Simulation summary

DFT-r2SCAN gives B on C's site next to a vacancy of C in 4H-SiC in P63mc (4H polytype, charge -1, on the C site with 4 Si at 1.89 Å) (remark: such values missed their lab check; the frozen core may make Si's shifts 10 to 20% too large) a Si 2p initial-state CLS (binding-energy scale, perfect-crystal reference) of one atom at a distance of 1.2 Å from the defect centre of -0.88 eV, an initial-state Si 2p core-level binding-energy shift relative to the perfect crystal (single atom 2.3 Å from the defect center, lower value of the 2 inequivalent sites at that distance) of -0.24 eV, an initial-state ΔE<sub>B</sub>(Si 2p) w.r.t. perfect crystal (one atom at r = 2.3 Å from defect center, higher-valued of 2 site types at this r) of -0.17 eV, a ΔE<sub>B</sub>(Si 2p) relative to the perfect crystal (initial state, mean of 2 atoms 2.5 Å from the defect centre) of -1.04 eV, a Si 2p initial-state CLS (binding-energy scale, perfect-crystal reference) of one atom at a distance of 3.1 Å from the defect centre of -0.30 eV and a Si 2p initial-state CLS (binding-energy scale, perfect-crystal reference) of one atom at a distance of 3.3 Å from the defect centre of -0.83 eV.
scalar-relativistic PBE0 predicts that an isolated pair of neutral Ga and Au atoms (lowest electronic state found, relative to the separate atoms) (remark: not checked against measurements) has an interaction potential at an internuclear distance of 0.8 Å of 505.3 eV, an interaction potential at an internuclear distance of 0.9 Å of 311.0 eV, an interaction potential at an internuclear distance of 1 Å of 195.8 eV, an interaction potential at an internuclear distance of 1.1 Å of 124.1 eV, an interaction potential at an internuclear distance of 1.2 Å of 78.02 eV and an interaction potential at an internuclear distance of 1.3 Å of 48.39 eV.
transition-state theory on rev-vdW-DF2//r2SCAN+rVV10 gives MoCl5 adsorbed on a full inhibitor layer of 1,3-dimethylimidazol-2-ylidene (bound by IMe → C5H7N2* + ½ H2; 2.6 per nm²) on clean (110) facet of Mo (supercell area of 1.54 nm²) (remark: not checked against measurements; with estimated vibrations) an Arrhenius E<sub>a</sub> for molecular desorption at 400 °C of 2.63 eV, a log10 of the first-order rate constant for molecular desorption in s⁻¹ at 250 °C of -7.3, a log10 of the first-order rate constant for molecular desorption in s⁻¹ at 400 °C of -1.6 and a log10 of the first-order rate constant for molecular desorption in s⁻¹ at 550 °C of 2.0.
DFT-r2SCAN gives the complex formed by an oxygen interstitial and an oxygen interstitial in cubic diindium trioxide (charge -2, atom: In with 7 O at 2.14 to 2.27 Å, 2.1 Å from the defect) an In Bader charge q (ground state) of 1.97 e and a defect-induced change in the Bader charge on indium of 0.04 e.
ωB97M-V//ωB97X-D3(BJ) predicts that the gas-phase dissociative ionization e⁻ + PhOMe → C7H7O⁺ (SMILES [CH2]Oc1ccccc1) + H + 2 e⁻ (parent molecule: anisole) has a minimum energy thermochemically required for the reaction at 0 K of 10.98 eV.
DFT-HSE06 gives the complex formed by substitutional carbon on the boron site and a nitrogen-site vacancy in c-boron nitride (most stable geometry for each charge state) (remark: the pair may not be bound; not checked against measurements) a change in defect formation energy at -1.5% volumetric strain under hydrostatic deformation, charge state +2, Fermi level at the VBM of -9 meV, a change in defect formation energy at +1.5% volumetric strain under hydrostatic deformation, charge state +2, Fermi level at the VBM of -1 meV, a formation energy relative to the unstrained crystal at -2% biaxial strain in the (001) plane, most stable orientation, defect charge +2, Fermi energy at the valence band edge of 145 meV, a formation energy relative to the unstrained crystal at +2% biaxial strain in the (001) plane, most stable orientation, defect charge +2, Fermi energy at the valence band edge of 322 meV, a ΔE<sub>form</sub> (-1% strain, uniaxial stress ∥ [110], q = +2, E<sub>F</sub> at VBM, most stable orientation) of 88 meV and a ΔE<sub>form</sub> (+1% strain, uniaxial stress ∥ [110], q = +2, E<sub>F</sub> at VBM, most stable orientation) of 83 meV.
scalar-relativistic CCSD(T) gives the Kr–Ag pair (neutral atoms, isolated) (lowest-energy state found, with respect to the isolated atoms) (remark: not checked against measurements; less sure, as one determinant describes the pair poorly) an interaction potential at an internuclear distance of 0.6 Å of 1392.2 eV.
r2SCAN ΔSCF on r2SCAN+rVV10 geometries predicts that a Cl atom (in C3H7Cl2Si; bonded to Si; one of 2 alike) of reacted Si(nPr)Cl3 (split into C3H7Cl2Si (on O) and Cl (with no bond to the surface)) on amorphous Al2O3 with 7.2 OH per nm² (coverage 0.90 per nm²) (remark: its lab check passed, but had no case like this; one small patch, and a learned potential made the glass; the surface is metastable, as it has a lower form; other products may be lower) has a binding energy E<sub>b</sub> of the chlorine 2p3/2 level with respect to the vacuum level of the surface without adsorbates (calibrated to one measured line) of 205.30 eV.
B2GP-PLYP-D3(BJ)//ωB97X-D3(BJ) gives the gas-phase dissociative ionization e⁻ + Hf(EtCp)(NMe2) → Hf(NMe2)⁺ + EtCp + 2 e⁻ (remark: not checked against measurements) a minimum energy thermochemically required for the reaction at 0 K of 10.04 eV.
r2SCAN+rVV10//rev-vdW-DF2 gives the reaction cyclo[CH2CH2CH2CH2CH2CH2CHCH]* → cyclo[CH2CH2CH2CHCH2CH2CHCH]* + H* on Rh(211) (remark: not checked against measurements; the slab's lower magnetic state isn't used) an energy of reaction with all species adsorbed separately of -0.10 eV.
RPBE ΔSCF on r2SCAN+rVV10 geometries gives a surface Al atom (bonded to 6 Ru and 3 Al, and to 2 O and Ru of the adsorbate; 0.1 Å below the adsorbate-free surface's top heavy atom; one of 2 alike) beside intact adsorbed RuO4 on clean RuAl(110) slab (θ = 1.00 nm⁻²) (remark: its lab check passed, but had no case like this; partly dissociated, with a bond stretched by over 18%; at best metastable, as a reacted form is lower) an E<sub>B</sub>(Al 2p3/2) − E<sub>B</sub>(substrate Al 2p3/2) of 0.96 eV.
r2SCAN+rVV10 predicts that one Na atom on defect-free freestanding single-layer 1H-WS<sub>2</sub> (where the adatom comes to rest) (remark: this method missed its lab check) has an out-of-plane distance from the center plane of the sheet of 3.60 angstrom.
RPBE predicts that an N dangling bond (backed by two Si) near the interface of Si3N4 on the polar faces of GaN (5.5 Å into the amorphous Si3N4 from interface 1, the Ga face, (0001), of GaN against Si3N4, total charge 0, reaction: N• + H2 → N-H + H) (remark: one path at one site in one model; the released atom ends up bonded, not free; the start is hardly a minimum; not checked against measurements) has a forward barrier height of 0.00 eV and a ΔE = E<sub>final</sub> − E<sub>initial</sub> of -1.02 eV.
optB88-vdW//rev-vdW-DF2 gives NiCp2 adsorbed on Ni-terminated δ-Ni2Si(100) (axes b < a < c) (remark: the same calculation in rev-vdW-DF2 missed its lab check) a chemisorption or physisorption energy (negative if bound) of -1.68 eV and an E<sub>f</sub> [reference phases: Ni(s), CH<sub>4</sub>(g), H<sub>2</sub>(g)] of 11.19 eV.
DFT-HSE06 predicts that a Ga dangling bond (backed by three As) with added H near the interface of HfO2 on GaAs(110) (d = 0.9 Å into GaAs, measured from interface 1 (HfO<sub>2</sub> on the upper (110) face of GaAs)) (remark: one site in one model) has a net spin magnetic moment in charge state -2 of 0.00 Bohr magnetons.
transition-state theory on rev-vdW-DF2//r2SCAN+rVV10 predicts that the reaction Be (adatom) + Ga (top layer) → Be (top layer) + Ga (adatom) (an adatom's exchange into the top layer) on GaAs(110) clean surface (surface supercell of 1.35 nm²) (remark: not checked against measurements) has a log10 k (k in s⁻¹) at 400 °C of 11.1, a log10 k (k in s⁻¹) at 550 °C of 11.4 and a log10 k (k in s⁻¹) at 700 °C of 11.6.
DFT-PBEsol gives C diffusion along the Σ5 (310)[001] symmetric tilt grain boundary in fcc Ag (remark: the same calculation in r2SCAN missed its lab check) a Q along [001] (formation + migration) of 0.50 eV, a Q along [1-30] (formation + migration) of 0.82 eV, a minimum activation energy over directions, referenced to bulk diffusion of -0.43 eV and an E<sub>a</sub>,gb(min) − E<sub>a</sub>,bulk + ΔE<sub>seg</sub> of -1.05 eV.
rev-vdW-DF2 gives the band of the Si-H stretch of SiH3 bonded to Sn (one mode per cell) at the reacting site after the step SiH4(g) → SiH3* + H* (at the two atoms of one dimer (bare Si and bare Sn)) on bare Si(001) slab with the (2×1) reconstruction (simulation cell of 2.4 nm²) (remark: the product may have lower forms) a harmonic frequency ω of 2149 cm⁻¹.
r2SCAN + T-matrix and Boltzmann transport predicts that Br on O's site in MgO in Fm-3m (charge +1, no free-carrier scattering) (remark: this method missed its lab check on dopants that give free carriers; the defect's scattering is probably a little low) has a defect density required to reduce the lattice thermal conductivity by 10% at 300 K of 1.9e+19 per cm³ and a defect density required to reduce the lattice thermal conductivity by 50% at 300 K of 3.3e+20 per cm³.
LAK gives Ba<sub>2</sub>Cd<sub>3</sub>Bi<sub>4</sub> in #64 (geometry optimized at the r²SCAN level, axis convention a < c < b) (remark: without dispersion, so weakly bound layers or chains may lie too far apart) a ballistic conductance per unit area across the (001) plane of 0.133 ×10¹⁵ S/m², a ballistic conductance per unit area across the (100) plane of 0.290 ×10¹⁵ S/m², a ballistic conductance per unit area across the (010) plane of 0.0879 ×10¹⁵ S/m², a ballistic conductance per unit area across the (110) plane of 0.273 ×10¹⁵ S/m², a ballistic conductance per unit area across the (101) plane of 0.255 ×10¹⁵ S/m² and a ballistic conductance per unit area across the (011) plane of 0.127 ×10¹⁵ S/m².
r2SCAN+rVV10 gives an unsupported (100) nanosheet comprising 6 cationic layers of orthorhombic Pca21-ZrO<sub>2</sub> (polar axis: c, adsorbed NH<sub>3</sub>: 1 per face, cell area: 26 Å²) (remark: not checked against measurements) a vertical distance from cation layer 1 to cation layer 2, counted from the surface and averaged over the upper and lower faces of 2.640 angstrom, a vertical distance from cation layer 2 to cation layer 3, counted from the surface and averaged over the upper and lower faces of 2.647 angstrom and a vertical distance from cation layer 3 to cation layer 4, counted from the surface and averaged over the upper and lower faces of 2.643 angstrom.
DFT-r2SCAN predicts that S substituting for W at the (103)[010] symmetric tilt grain boundary in C11b WSi2 (substituting for W on the boundary plane, one solute atom per 1.00 nm²) (remark: not checked against measurements) has a segregation energy relative to a substitutional site in bulk WSi<sub>2</sub> (negative = favorable segregation) of -0.89 eV.
r2SCAN+rVV10 gives the reaction Mg-O + H2O → Mg-OH + H-O of one molecule with one Mg-O bond in a-MgAl<sub>2</sub>O<sub>4</sub> (at a representative 2.05 Å Mg–O bond, with the attacked Mg coordinated by 5 O, and the leaving O by 3 Al and 1 Mg at 96°, 111° and 114° to that bond) (remark: a learned potential made the glass; other bonds change too; the attacked bond doesn't fully break) a zero-point contribution to the energy of reaction (referenced to the isolated molecule and pristine glass) of 0.15 eV.
ωB97M-V//ωB97X-D3(BJ) predicts that the removal of one hydrogen atom from an isolated HfH<sub>2</sub> molecule to leave HfH (remark: not checked against measurements; spin-contaminated) has a BDE at 0 K of 2.89 eV.
HSE06 on r2SCAN+rVV10 geometries predicts that boron-doped bulk AlN in the graphite-like hexagonal phase (sheets held planar, 8.33% total doping on a cation basis, alternating doped and undoped sheets) (σ = 0, Al<sub>44</sub>B<sub>4</sub>N<sub>48</sub> supercell) (remark: not checked against measurements) has an energy difference from the wurtzite phase, E − E<sub>wurtzite</sub> of 262.9 meV per formula unit.
DFT-r2SCAN gives an O atom (neighbours Ga at 1.86 Å (which has 4 O), In at 2.10 Å (3 O), In at 2.19 Å (6 O); 2.96 Å from the defect) at an O vacancy holding one H (charge 0; as H on metal; the missing O was bonded to 2 In and 1 Zn; nearest metals Zn at 1.7 Å, In at 2.3 Å, In at 2.4 Å, Ga at 3.2 Å and Ga at 3.7 Å) in reduced-density amorphous InGaZnO<sub>4</sub> (ρ = 4.75 g cm⁻³) (remark: a learned potential made the glass; this form is never the stable one in HSE06) a s-orbital spin population in the atom's PAW sphere of 0.009 electrons and an atomic p spin population (PAW sphere) of 0.047 electrons.
r2SCAN+rVV10 predicts that CoCp(CO)2 adsorbed on a free monolayer of MoS2 (associative (non-dissociative) adsorption at 0.72 nm⁻²) (remark: not checked against measurements) has an E<sub>slab</sub>+ads − E<sub>slab</sub> − E<sub>ads</sub>,free of -0.53 eV.
DFT-r2SCAN gives the complex formed by substitutional carbon on the nitrogen site and substitutional germanium on the silicon site in beta-trisilicon tetranitride in #176 (charge -1, C1 symmetry, atom: the defect's C, with 2 Si and 1 Ge as neighbours) an on-site IFC along the stiffest principal axis (rest of the lattice fixed) of 52.7 eV/Å², a self-force constant along the middle principal axis with the rest of the lattice frozen of 40.9 eV/Å² and an on-site IFC (softest axis, other atoms fixed) of 5.44 eV/Å².
r2SCAN+rVV10 gives RuO4 adsorbed on a full inhibitor layer of methanethiol (bound by MeSH → CH3S* + ½ H2; 6.1 per nm²) on clean (111) facet of Cu (supercell area of 1.48 nm²) (remark: not checked against measurements; the adsorbed precursor is ionized, so this holds only at about one per cell) an adsorption energy of the intact molecule, negative when bound of -0.95 eV.
DFT-r2SCAN gives germanium-doped tetragonal-phase Hf<sub>0.5</sub>Zr<sub>0.5</sub>O<sub>2</sub> (P42/nmc), doping level 6.25% of cation sites (in-plane cell vectors of the polar phase's (111) plane scaled by +3% biaxial strain, own orientation of lowest energy, one special quasi-random Hf<sub>15</sub>Zr<sub>15</sub>Ge<sub>2</sub>O<sub>64</sub> cell) (remark: not checked against measurements; the tetragonal cell is distorted, and is tetragonal only on average) a tr(ε<sub>∞</sub>)/3 of 4.78.
DFT-HSE06 predicts that substitutional chromium on the hafnium site in baddeleyite-type hafnium(IV) oxide (charge -1, spin 3/2, about C1 symmetry, nucleus: Cr with 6 O at 1.92 to 2.23 Å, part of the defect and with the most spin) (remark: not checked against measurements) has a ⁵³Cr quadrupolar coupling constant C<sub>Q</sub> of 5.13 MHz and a nuclear quadrupole coupling asymmetry η of 0.32.
r2SCAN+rVV10 gives pseudomorphic Ti/MgO(100) with a clean substrate surface (coverage of 1 monolayer) an E<sub>vac</sub> − E<sub>F</sub> of 3.93 eV, a d<sub>min</sub>(first layer–O_sub) of 2.15 angstrom, a size of the outermost atomic layer's Hirshfeld spin moment, per atom of 1.91 Bohr magnetons and a d-band center of the top layer relative to the Fermi level of 1.05 eV.